DFT results

the reaction CH3OH* → CH2OH* + H* on Ru(0001) precovered with 5.9 CO per nm², 1.02 nm² cell by r2SCAN+rVV10//rev-vdW-DF2 (remark: the same calculation in rev-vdW-DF2 missed its lab check on clean surfaces' barriers; any barrier to entering the layer is left out) => transition-state energy referenced to the vapor-phase reactant -0.43 eV
the reaction Ir(MeCp)(cod)* → Ir(cod)* + (MeCp)* on Ir(211) precovered with 7.7 NH per nm², 1.82 nm² cell, cod: 1,5-cyclooctadiene by RPBE//rev-vdW-DF2 (remark: any barrier to entering the layer is left out) => transition-state energy referenced to the vapor-phase reactant 4.08 eV
dissociation of adsorbed N$_{2}$H$_{4}$ into adsorbed NH$_{2}$NH and H on CO-precovered Mo(321) (9.0 CO per nm²), slab area 1.11 × 10⁻¹⁴ cm² per cell by optB88-vdW//rev-vdW-DF2 (remark: the same calculation in rev-vdW-DF2 missed its lab check on clean surfaces' barriers; the layer has a lower arrangement that the search missed; counts from the reactant's rearranged layer; the search may have missed a lower arrangement of the layer; any barrier to entering the layer is left out) => transition-state energy referenced to the vapor-phase reactant -1.07 eV
reaction Rh(EtCp)(cod)* → Rh(cyclo[C(CHCH3)CHCHCHCH])(cod)* + H* on Rh(211), cod: 1,5-cyclooctadiene by r2SCAN+rVV10//rev-vdW-DF2 (remark: the same calculation in rev-vdW-DF2 missed its lab check; the slab's lower magnetic state isn't used) => transition-state energy referenced to the vapor-phase reactant -3.43 eV